crystal; system; method; r(Ru–O) within the adsorbate [Å]
RuO(chd) adsorbed on Ru(0001); chd: 1,3-cyclohexadiene; rev-vdW-DF2; 1.83